formula, symmetry, system, theory, remark, result, observed
Li₃O(N₃), R3m, -, r2SCANh, -, energy of formation -0.86 eV/atom, -
Cu₃GeO₅, P2/m, -, r²SCAN, the magnetic order is undecided, largest atomic moment 0.61 μB; magnetisation 0.00 T; lead of parallel spins over the best other order -30 meV per magnetic atom, -
YRuIrB2, F222, -, PBE, -, volume 14.6 Å³/atom, -
MnSc₂GaO₆, P6̄m2, -, r²SCAN, -, energy of formation -2.96 eV/atom, -
FeTiF₈, Cmmm, -, r2SCAN+U+rVV10, -, largest atomic moment 3.18 μB; magnetisation 0.00 T; lead of parallel spins over the best other order -111 meV per magnetic atom, -
Rb₂Sc₂SnSe₅, P2₁/m, -, r2SCAN+rVV10, -, energy of formation -1.55 eV/atom, -
ZnCoSnSe₄, I4̄2m, -, a study of an altermagnet's splitting in HSE06 (with r2SCAN's k-mesh correction), -, mean altermagnetic splitting in HSE06 0.086 eV, -
Cs2HfZrTe6, Fm-3m, -, r²SCAN, -, energy of formation -0.94 eV/atom, -
CeIr₄B₄, P4₂/n, -, r²SCAN, -, volume 13.0 Å³/atom, -
Li2Si2O5, Ccc2, -, r²SCAN, -, energy of formation -2.83 eV/atom, "formation enthalpy -602.5 kcal/mol (298 K, crystalline, from the elements)"
LuCo₃Cu₂, P6/mmm, "double counting: fixed, kelvin: 600", PBEsol+DMFT at 600 K with a fixed double counting, -, "magnetic ions' share of the states at the poorer edge of the gap by DMFT, taken as 0 if there is no gap or a wide band sets it 0.0 %", -
RbNb3O2N4, C2/m, -, r2SCAN+rVV10, -, volume 15.2 Å³/atom, -
YBeSi, I41md, -, r²SCAN, -, net moment 0.00 μB/atom, -
Ba₂BiF, C2/c, -, r²SCAN, -, net moment 0.00 μB/atom, -
Li₂Pd₂Sn, R3m, compare: mixture, PBE against the same mixture, -, energy in PBE above the mixture of its competing phases 17 meV per atom, -
KCdBi2, I4/mmm, -, r²SCAN, -, volume 35.6 Å³/atom, -